crystal; system; theory; remark; result
Al(CH3CH(CH2)CH3)2(Me-amd)(ads) on RuAl(110) (Al/Ru termination); Me-amd: N,N'-dimethylacetamidinate; rev-vdW-DF2; -; "shortest bond from adsorbate Al to surface Ru 2.61 Å; shortest bond from adsorbate Al to surface Al 2.71 Å; shortest bond from adsorbate C to surface Ru 2.52 Å; shortest bond from adsorbate H to surface Ru 1.98 Å; shortest bond from adsorbate N to surface Al 2.00 Å; shortest bond from adsorbate N to surface Ru 2.26 Å"
In-Ga-O in the amorphous phase (In:Ga at. ratio 1:5); O atom (bonded to 4 Ga at 1.86 to 2.30 Å), defect-free, quenched sample 4; r2SCAN; "such values missed their lab check; a learned potential made the glass"; "quadrupole coupling C_Q of ¹⁷O -3.13 MHz; field-gradient asymmetry η 0.63"
hydroxylated α-Al2O3(0001), with 15.3 bridging OH per nm²; "Cl atom (in Cl3W; bonded to W; accepting an H bond from O; one of 3 alike) of the adsorbed product of the step O-H* + O-WCl4* → (O)2WCl3* + HCl (earlier: WCl5 binds at O-H and loses Cl as HCl), coverage 0.73 per nm²"; r2SCAN ΔSCF on r2SCAN+rVV10 geometries; "its lab check passed, but had no case like this; the product may have lower forms; less sure, as electrons probably drifted into a level that the hole pulls down"; core-level Cl 2p3/2 binding energy (from the vacuum level of the adsorbate-free surface, calibrated to one measured line) 202.33 eV
monoclinic hafnium oxide; Cu at an interstitial site neighboring Al at the Hf position (Cu_i–Al_Hf), charge +1, spin 1/2, about C1 symmetry; r2SCAN on HSE06 geometries; -; "net spin on all the Al atoms 0.00 electrons; net spin on all the Cu atoms 0.59 electrons; net spin on all the Hf atoms -0.01 electrons; net spin on all the O atoms 0.41 electrons"
clean rutile TiO2(110) surface; "surface Ti atom (bonded to 5 O, and to N of the adsorbate; 1.0 Å below the adsorbate-free surface's top heavy atom) beside the adsorbed product of the step NH3 → NH2* + H* (NH3 dissociates at a bond to H), coverage 0.87 per nm²"; HSE06 ΔSCF on r2SCAN+rVV10 geometries; "its calibration, in a metal, may not carry over; the product may have lower forms; less sure, as electrons probably drifted into a level that the hole pulls down; less sure for a transition metal in a compound"; core-level Ti 2p3/2 binding energy (from the vacuum level of the adsorbate-free surface, calibrated to one measured line) 464.06 eV
single germanium adatom on a bare TiC(100) surface; -; transition-state theory on r2SCAN+rVV10; "this method missed its lab check on barriers; only a scale, as the barrier is under 3 kT"; rate per path of hopping in the easiest direction (400 °C) 1.3e+11 s⁻¹
the aqueous cleavage of the Si-N bond of Si(NH2)3-NH2 (a cluster model of silicon nitride) by HF; no further explicit waters, etchant at 1 mol/L, an alternative to the lowest path found, associative path; LC-ωPBE-D3(BJ)/SMD//B3LYP-D4; "this method missed its lab check; ωB97M-V's Si-N barriers are far below those from measured etch rates"; Gibbs energy barrier at 25 °C (largest rise from the reactants or any minimum reached first) 37.2 kJ/mol
amorphous Ga-Zn oxide (Ga:Zn = 2:1); "Zn atom (bonded to 4 O; 2.70 Å from the defect) at an O vacancy holding two H (charge +2; as one H on metal and a hydroxyl; the missing O was bonded to 2 Ga and 1 Zn; nearest metals Ga at 1.7 Å, Zn at 2.0 Å, Ga at 2.5 Å, Zn at 2.9 Å and Ga at 3.1 Å)"; r2SCAN; "not checked against measurements; a learned potential made the glass; includes a lasting rearrangement of the glass; without the cell's charged background, about 0.2 eV higher per unit of positive charge; with the core hole its sign may differ"; "initial-state Zn 1s binding-energy shift (relative to its element's mean in the defect-free film) 0.48 eV; initial-state Zn 1s binding-energy shift (relative to the same atom without the defect) 0.23 eV"
amorphous In-Ga-Zn oxide (In:Ga:Zn = 10:1:1); "In atom (bonded to 6 O; 3.70 Å from the defect) at an O vacancy with one H 2.5 Å away (charge -1; as H on metal; the missing O was bonded to 3 In and 1 Ga; the metals nearest to the vacant site are Ga at 1.6 Å, In at 2.1 Å, In at 2.2 Å, In at 2.4 Å and In at 3.6 Å)"; r2SCAN; "not checked against measurements; a learned potential made the glass; the structure isn't a minimum in HSE06; metals trap two of the electrons, and in HSE06 such forms are almost never as stable as charge +1; without the cell's charged background, about 0.2 eV higher per unit of positive charge; with the core hole its sign may differ"; "initial-state In 1s binding-energy shift (relative to its element's mean in the defect-free film) -0.04 eV; initial-state In 1s binding-energy shift (relative to the same atom without the defect) -0.06 eV"
atomic O adsorbed on Si-terminated HfSi(210) (axes b < c < a); -; rev-vdW-DF2; -; "shortest bond from adsorbate O to surface Si 1.75 Å; shortest bond from adsorbate O to surface Hf 2.14 Å"
pristine (010) facet of β-phase Ga2O3; "surface Ga atom (bonded to 3 O, and to Mo of the adsorbate; level with the adsorbate-free surface's top heavy atom) beside intact adsorbed Mo(CO)6, coverage 0.73 per nm²"; HSE06 ΔSCF on r2SCAN+rVV10 geometries; "its lab check passed, but had no case like this; the surface is metastable, as it has a lower form; its calibration, in a metal, may not carry over"; core-level Ga 2p3/2 binding energy (from the vacuum level of the adsorbate-free surface, calibrated to one measured line) 1123.99 eV
amorphous In-Ga oxide (In:Ga = 2:1); O atom (bonded to 2 In and 2 Ga at 1.89 to 2.37 Å), defect-free, quenched sample 8; HSE06 on r2SCAN geometries; "such values missed their lab check; a learned potential made the glass; the sign means little, as η is near 1"; quadrupole coupling C_Q of ¹⁷O -2.64 MHz
N_2O≡Si• dangling bond with added S, near the Si4O5N2/Si(001) interface; 4.1 Å into the amorphous Si4O5N2 from interface 1; HISS; "one site in one model; the site was built around H, so may be tight; a lower structure may be missing; the passivant also bonds to other atoms; not checked against measurements"; "binding energy (positive if bound) relative to a free S atom (charge -1 before and after) 3.28 eV; binding energy (positive if bound) relative to a free S atom (Fermi level at mid-gap of Si) 2.30 eV; binding energy (positive if bound) relative to a free S atom (Fermi level at the CBM of Si) 3.01 eV"
amorphous In-Ga-Zn oxide (In:Ga:Zn = 3:2:1); "O atom (bonded to 3 In; 3.18 Å from the defect) at an O vacancy holding one H (charge -1; as H on metal; the missing O was bonded to 2 In and 2 Ga; nearest metals Ga at 1.6 Å, Ga at 1.7 Å, In at 2.5 Å, In at 2.9 Å and In at 3.5 Å)"; r2SCAN; "not checked against measurements; a learned potential made the glass; metals trap two of the electrons, and in HSE06 such forms are almost never as stable as charge +1; includes a lasting rearrangement of the glass; without the cell's charged background, about 0.2 eV higher per unit of positive charge; with the core hole its sign may differ"; "initial-state O 1s binding-energy shift (relative to its element's mean in the defect-free film) 0.06 eV; initial-state O 1s binding-energy shift (relative to the same atom without the defect) 0.27 eV"
pristine p(2×2)-reconstructed Si(100) with buckled dimers; C atom (bonded to 2 C and O) of intact adsorbed phenol, coverage 0.85 per nm²; HSE06 ΔSCF on r2SCAN+rVV10 geometries; "not checked against measurements; less sure, as electrons probably drifted into a level that the hole pulls down"; core-level C 1s binding-energy shift (relative to C bonded to O and 2 C in gaseous phenol) -1.30 eV
wet chemical oxidation of the Ga-P bond in GaP (cluster model Ga(OH)2(H2O)-PH2) by aqueous H2O2; 6 further explicit waters, etchant at 1 mol/L, multistep oxidation; B3LYP-D4/C-PCM; "this method missed its lab check; the metal has fewer neighbors than in many solids, so may react far more easily than its film; the metal may hold too few waters; ωB97M-V's barriers on metals are below measured ones"; Gibbs energy rise at 25 °C (between the two points that set ωB97M-V's barrier) 74.2 kJ/mol